Simulation summary

formula & system & method & remark & change in nonlocal dispersion energy on adsorption [eV] \\
\hline
Ta(NMe2)5 adsorbed on fluorinated rutile SnO2(110), with 4.7 terminal F and 4.7 bridging F per nm² & coverage 0.78 per nm², intact & r2SCAN+rVV10 & the gap nearly closes, so it's sensitive to the cell and method & -0.64 \\
H2O adsorbed at the bare (0001) face of β-Si3N4 & coverage 0.67 per nm², reacted: split into OH (on Si) and H (on N), 1 O-H bond opened & r2SCAN+rVV10 & the surface is metastable, as it has a lower form & -0.11 \\
F2 on Si0.5Ge0.5(100) where every dimer has OH on its Si atom and H on its Ge atom, these alternating sides along the row & coverage 0.82 per nm², reacted: split into 2 × F (on Si), 1 F-F bond opened & r2SCAN+rVV10 & one random arrangement of the alloy & -0.09 \\